[ωB97M-V/C-PCM//B3LYP-D4] aqueous reaction with reactants H2O2 and GeH(GeH3)2(SiH3) and products H2O and GeH(GeH3)(SiH3)(OGeH3), non-ionized species at 1 mol·L⁻¹ in pure water, solvent not modeled explicitly (remark: checked against only a few measurements): ΔG of reaction (25 °C) = -326.5 kJ/mol
[ωB97M-V/C-PCM//B3LYP-D4] aqueous reaction with reactants HCl and Si(OH)3(NHSiH3) and products SiH3(NH2) and SiCl(OH)3, non-ionized species at 1 mol·L⁻¹ in pure water, solvent not modeled explicitly (remark: checked against only a few measurements): ΔG of reaction (25 °C) = -26.3 kJ/mol
[r²SCAN-D4/SMD//B3LYP-D4] reaction HBr + Sn(OH)3(OSn(OH)3) → SnBr(OH)3 + Sn(OH)4 in aqueous solution, non-ionized species at 1 mol·L⁻¹ in pure water, solvent not modeled explicitly (remark: checked against only a few measurements): ΔG of reaction (25 °C) = -78.8 kJ/mol
[LC-ωPBE-D3(BJ)/SMD//B3LYP-D4] the aqueous reaction HF + H15FSi10 (SMILES F[SiH]1[SiH]2[SiH2][SiH]3[SiH2][SiH]([SiH2]2)[SiH2][SiH]1[SiH2]3) → H16F2Si10 (SMILES F[SiH](F)[SiH]1[SiH2][SiH]2[SiH2][SiH2][SiH2][SiH]([SiH2]2)[SiH2]1), undissociated molecules at 1 mol/L in pure water, no explicit solvent (remark: checked against only a few measurements; the continuum hydrates HF too weakly): ΔG of reaction (25 °C) = -74.9 kJ/mol
[ωB97M-V/SMD//B3LYP-D4] the aqueous reaction HF + SiH(OH)2(GeH3) → SiF(OH)2(GeH3) + H2, undissociated molecules at 1 mol/L in pure water, no explicit solvent (remark: checked against only a few measurements; the continuum hydrates HF too weakly): ΔG of reaction (25 °C) = -126.3 kJ/mol, electronic energy difference ΔEel (products minus reactants) = -122.1 kJ/mol
[ωB97M-V/C-PCM//B3LYP-D4] aqueous reaction with reactants CH3C(O)OOH and GeF(SiH3)3 and products CH3COOH and GeF(SiH3)2(OSiH3), non-ionized species at 1 mol·L⁻¹ in pure water, solvent not modeled explicitly (remark: checked against only a few measurements): ΔG of reaction (25 °C) = -440.0 kJ/mol
[r²SCAN-D4/SMD//B3LYP-D4] aqueous reaction with reactants SiF3(OSiH3) and NH2OH and products SiF3(ONH2) and SiH3(OH), non-ionized species at 1 mol·L⁻¹ in pure water, solvent not modeled explicitly (remark: checked against only a few measurements): ΔG of reaction (25 °C) = 17.4 kJ/mol
[LC-ωPBE-D3(BJ)/SMD//B3LYP-D4] aqueous reaction HOOCCOOH + Al(OH)2(OAl(OH)2(H2O))(H2O) → Al(OH)2(OC(O)(C(O)(OH)))(H2O) + Al(OH)3(H2O), non-ionized species at 1 mol·L⁻¹ in pure water, solvent not modeled explicitly (remark: checked against only a few measurements): ΔG of reaction (25 °C) = 17.2 kJ/mol
[ωB97M-V/C-PCM//B3LYP-D4] aqueous reaction with reactants H2O2 and Si(OH)3(NHSiH3) and products SiH3(NH2) and Si(OH)3(OOH), non-ionized species at 1 mol·L⁻¹ in pure water, solvent not modeled explicitly (remark: checked against only a few measurements): ΔG of reaction (25 °C) = -18.7 kJ/mol
[ωB97M-V/SMD//B3LYP-D4] reaction H2SO4 + Si(OH)(OSiH3)3 → H2O + Si(OSiH3)3(OS(O)2(OH)) in water, non-ionized species at 1 mol·L⁻¹ in pure water, solvent not modeled explicitly (remark: checked against only a few measurements): ΔG of reaction (25 °C) = 18.0 kJ/mol, electronic energy difference ΔEel (products minus reactants) = -4.4 kJ/mol
[PBE0-D3(BJ)/SMD//B3LYP-D4] aqueous reaction with reactants HF and Ge(OH)(GeH3)2(SiH3) and products GeH4 and GeF(OH)(GeH3)(SiH3), non-ionized species at 1 mol·L⁻¹ in pure water, solvent not modeled explicitly (remark: checked against only a few measurements; the continuum hydrates HF too weakly): ΔG of reaction (25 °C) = -28.2 kJ/mol
[DLPNO-CCSD(T)/CBS//B3LYP-D4 plus ωB97M-V/SMD solvation] aqueous reaction with reactants HF and SiH2(OH)(SiH2SiH3) and products SiH2F(OH) and Si2H6, non-ionized species at 1 mol·L⁻¹ in pure water, solvent not modeled explicitly (remark: checked against only a few measurements; the continuum hydrates HF too weakly): ΔG of reaction (25 °C) = -144.2 kJ/mol
[ωB97M-V/SMD//B3LYP-D4] aqueous reaction H3PO4 + In(OH)2(NHIn(OH)2(H2O))(H2O) → P(O)(OH)2(OIn(OH)2(H2O)) + In(OH)2(NH2)(H2O), non-ionized species at 1 mol·L⁻¹ in pure water, solvent not modeled explicitly (remark: checked against only a few measurements): ΔG of reaction (25 °C) = -49.7 kJ/mol, electronic energy difference ΔEel (products minus reactants) = -44.4 kJ/mol
[ωB97M-V/C-PCM//B3LYP-D4] the aqueous reaction Si(NH2)4 + H3PO4 → NH3 + Si(NH2)3(OP(O)(OH)2), undissociated molecules at 1 mol/L in pure water, no explicit solvent (remark: checked against only a few measurements): ΔG of reaction (25 °C) = -76.3 kJ/mol
[ωB97M-V/C-PCM//B3LYP-D4] aqueous reaction with reactants HOCl and GeH2(GeH3)2 and products HCl and GeH(OH)(GeH3)2, non-ionized species at 1 mol·L⁻¹ in pure water, solvent not modeled explicitly (remark: checked against only a few measurements): ΔG of reaction (25 °C) = -260.5 kJ/mol
[DLPNO-CCSD(T)/CBS//B3LYP-D4 plus ωB97M-V/SMD solvation] reaction in water with reactants H3PO4 and Si(OH)3(OSiF3) and products SiF3(OP(O)(OH)2) and Si(OH)4, non-ionized species at 1 mol·L⁻¹ in pure water, solvent not modeled explicitly (remark: checked against only a few measurements): ΔG of reaction (25 °C) = 24.0 kJ/mol